First-principles data

[DFT (r2SCAN)] Hf3InGaB3(0001) slab (No. 150) (remark: on (0001), O next to In, H to Ga): barrier to splitting gaseous H2O in r2SCAN = 0.66 eV, barrier to splitting adsorbed H2O in r2SCAN = 0.92 eV, transition-state energy for splitting H2O in r2SCAN = 0.66 eV, energy of H2O's fragments side by side in r2SCAN = -0.19 eV
[DFT (r2SCAN)] Ta2NbC2S (P63/mmc), (0001) surface (remark: on (0001), with the saddle 0.57 eV below the gas): barrier to splitting gaseous H2O in r2SCAN = 0.00 eV
[DFT (r2SCAN)] CoNi2Si6(0001) slab (No. 164) (remark: on (0001), O next to Si, H to Ni): barrier to splitting gaseous H2O in r2SCAN = 0.26 eV, barrier to splitting adsorbed H2O in r2SCAN = 0.44 eV, transition-state energy for splitting H2O in r2SCAN = 0.26 eV
[the study of a molecule's splitting in DFT (r2SCAN, on a path from the gas that only a learned potential relaxed)] SrMg2N2(01-11) slab (No. 164) (remark: on (01−11)): barrier to splitting gaseous H2O in r2SCAN = 0.00 eV